Simulation summary

A H_i-N_Ge pair in diamond-cubic germanium (space group Fd-3m) (in its lowest form at each charge) was studied in hybrid DFT (HSE06) (remark: unreliable, as a carrier is only weakly bound; a charge isn't stable at this strain), where its ΔEf (q = -1, EF = E_VBM) at a hydrostatic volume change ΔV/V0 = +1.5% equals 32 meV, its E_f(ε) − E_f(0) for charge state q = -1 with EF at the VBM, biaxial strain ε = +2% in the (001) plane, most favorable orientation equals -164 meV, its change in defect formation energy at -1% strain under uniaxial stress along [110] for charge state -1, most favorable orientation, Fermi level at the VBM equals -136 meV and its change in defect formation energy at +1% strain under uniaxial stress along [110] for charge state -1, most favorable orientation, Fermi level at the VBM equals -75 meV. a free-standing (110) film of 8 cation layers cut from polar orthorhombic (Pca21) Hf0.5Zr0.5O2 (polar axis c, Hf and Zr in alternate planes, with 1 HCl taken up on each face per 37 Å² cell) was studied in one-shot HSE06 on r2SCAN+rVV10 orbitals and geometries (remark: not checked against measurements; sensitive to the arrangement of H; the k-mesh can miss a band edge), where its E_vac − E_VBM averaged over both surfaces equals 8.73 eV, its EA (average of both surfaces) equals 3.04 eV and its calculated band gap (counting any surface states) equals 5.7 eV. one Ru atom on free-standing monolayer GaS with one S vacancy in the upper face was studied in rev-vdW-DF2 on r2SCAN+rVV10 geometries (remark: the same calculation in r2SCAN+rVV10 missed its lab check; the highest hop lies on one face, not in the crossing), where its energy at the penetration transition state, referenced to the free atom equals -1.99 eV and its energy at the through-sheet saddle point with respect to an adatom on the defect-free sheet equals -0.02 eV. AlMeCl2 adsorbed on α-cristobalite SiO2(101) with 4.9 single silanols per nm² (coverage 0.61 per nm², intact) was studied in rev-vdW-DF2//r2SCAN+rVV10 (remark: the same calculation in r2SCAN+rVV10 missed its lab check; counts from the monomer, though the vapour can be largely dimers), where its Ead (negative values indicate attraction to the surface) equals -1.43 eV. the gas-phase dissociation Rh(thd)(CO)2 → Rh(CO)2 + thd (thd: 2,2,6,6-tetramethyl-3,5-heptanedionato) was studied in PBE0-D3(BJ)//ωB97X-D3(BJ) (remark: not checked against measurements), where its bond cleavage energy at 0 K equals 4.16 eV. Within r2SCAN + Boltzmann transport with a constant mean free path, Cs (space group P63/mmc) (r2SCAN structure) (remark: not checked against measurements) is found to have a transverse orbital magnetoresistance Δρ/ρ at Bλ = 100 T nm (averaged over three axes) of 0.10 %, a transverse orbital magnetoresistance Δρ/ρ at Bλ = 1000 T nm (averaged over three axes) of 1.7 %, a longitudinal orbital magnetoresistance Δρ/ρ at Bℓ = 100 T nm, averaged over three axes of 0.039 % and a longitudinal orbital magnetoresistance Δρ/ρ at Bℓ = 1000 T nm, averaged over three axes of 0.62 %. the (011) twin in C54-type TiSi2 (with a the shortest axis and c the longest) was studied in DFT (r2SCAN) (remark: not checked against measurements), where its interfacial energy of the grain boundary equals 0.273 J m⁻² and its excess volume per unit area equals 0.12 Å. MeCpH adsorbed on hydroxylated α-Al2O3(0001), with 15.3 bridging OH per nm² (coverage 0.73 per nm², intact) was studied in rev-vdW-DF2//r2SCAN+rVV10 (remark: not checked against measurements), where its Ead (negative values indicate attraction to the surface) equals -0.58 eV. an AbC BcA-stacked parallel SnS2-on-HfS2 heterobilayer (sites lettered from the bottom, anions in capitals, strained to a common lattice) was studied in DFT (LDA) (remark: not checked against measurements), where its relative energy with respect to AbC AbC stacking equals 22.01 meV per unit cell, its interlayer spacing d (between the facing atomic planes) equals 2.931 Å, its potential step (top vacuum minus bottom vacuum) equals -94.0 mV, its interlayer shear mode (SM) frequency for rigid layers equals 12.9 cm^-1 and its rigid-layer breathing mode frequency equals 32.5 cm^-1. Within BEEF-vdW on rescaled rev-vdW-DF2 geometries, the P adatom on the mixed Al/Ir-terminated IrAl(110) surface (2.0 P atoms/nm², most stable site) (remark: the same calculation in rev-vdW-DF2 missed its lab check on pure metals) is found to have an energy change on dissociating gaseous PH3 into one P adatom and 3/2 H2(g) (negative if energy is released) of -0.93 eV. PH3 adsorbed on hydroxylated hexagonal La2O3(0001) with 10.0 OH per nm² (coverage 0.83 per nm², intact) was studied in rev-vdW-DF2//r2SCAN+rVV10 (remark: not checked against measurements; one of several forms of this termination; the surface is metastable, as it has a lower form; a bond of the surface opens), where its Ead (negative values indicate attraction to the surface) equals -0.32 eV. Within HSE06 on r2SCAN geometries, 3C-SiC (F-43m) with B on 3.7% of the Si sites (1.8×10²¹ cm⁻³) (periodic array of neutral dopants, at the undoped r2SCAN lattice, no spin-orbit coupling) (remark: not checked against measurements) is found to have an εv − εF for the undoped host with a jellium background at matched hole concentration of 0.214 eV.